* amorphous InGaZnO4 (a-InGaZnO4), In atom (with a share of the trapped electrons; neighbours O at 2.07, 2.19, 2.33 and 2.43 Å; nearest metal In at 2.92 Å; 2.65 Å from the defect) at interstitial H (charge -1; as a hydroxyl; nearest metals Zn at 2.4 Å, Ga at 2.6 Å, In at 2.6 Å, In at 2.9 Å and Zn at 3.2 Å): r²SCAN (remark: such values missed their lab check, which had only other elements; a learned potential made the glass; it may ionize in a larger cell; metals trap two of the electrons, and in HSE06 such forms are almost never as stable as charge +1; includes a lasting rearrangement of the glass) ¹¹⁵In quadrupole coupling C_Q (eQV_zz/h) -346 MHz, asymmetry parameter η of the electric field gradient tensor 0.26